Calculated properties

r2SCAN gives orthorhombic AgInHfS4 (Imma, no. 74) a ratio of bulk modulus to shear modulus of 3.22, a speed of longitudinal sound waves of 4.31 km/s, a transverse speed of sound of 2.02 km/s, a vm of 2.27 km/s, a T_Debye of 240 K and a minimum lattice thermal conductivity of 0.58 W m-1 K-1.
r2SCAN gives orthorhombic CrMnAs2 (Pnnm, no. 58) a closest Mn–As contact distance of 2.57 Å and a closest Cr–As contact distance of 2.58 Å.
r2SCAN predicts that tetragonal La4Sn2Bi (I-42d, no. 122) has a closest La–Sn contact distance of 3.24 Å and a closest La–Bi contact distance of 3.30 Å.
r²SCAN+U gives rhombohedral CdFeTi(PO4)3 (R3c, no. 161) an average Bader volume per Cd atom of 16.2 Å³, an average Bader volume per Fe atom of 7.3 Å³, an average Bader volume per Ti atom of 6.9 Å³, an average Bader volume per P atom of 2.8 Å³ and an average Bader volume per O atom of 15.5 Å³.